1. tetragonal RbYCr2O6 (P4/mmm, No. 123), uniaxial [100] strain of -1.2%: RPBE density of states at the Fermi level 0.350 states/eV per atom, spin polarisation near the Fermi level 100 %, largest spin moment on one atom 1.905 μB
2. hexagonal CoTe (P63/mmc, No. 194): PBE+SOC density of states at the Fermi level 0.842 states/eV per atom
3. CaGa2 (I41/amd): GGA-PBE density of states at the Fermi level 0.511 states/eV per atom
4. Cu3Au-type MnNi3, biaxial ε_∥ = +1%, (111) plane: GGA-PBEsol density of states at the Fermi level 1.045 states/eV per atom, mean Fermi velocity 2.365 10⁵ m/s, spin polarisation near the Fermi level 3.16 %, largest spin moment on one atom 3.097 μB, energy relative to the unstrained cell 2.839 meV/atom, mean in-plane stress, positive in tension 4.275 GPa [experiment: unstrained MnNi3 (Pm-3m): ordered moment 3.2 μB (for Mn, ordered alloy)]
5. Pb2TiVS6 (Pmm2): GGA-PBE density of states at the Fermi level 0.229 states/eV per atom, spin polarisation near the Fermi level 92.55 %, largest spin moment on one atom 0.951 μB
6. hexagonal Zn2AsI (P-6m2, No. 187), external pressure of 0.5 GPa: GGA-PBEsol density of states at the Fermi level 0.202 states/eV per atom, mean Fermi velocity 5.969 10⁵ m/s
7. hexagonal VSnS2Se2 (P-6m2, No. 187), external pressure of 6 GPa: PBE+D3(BJ) density of states at the Fermi level 0.417 states/eV per atom, spin polarisation near the Fermi level -58.70 %, largest spin moment on one atom 0.623 μB
8. Pb2HfNbO6 (P4/mmm): revTPSS density of states at the Fermi level 0.402 states/eV per atom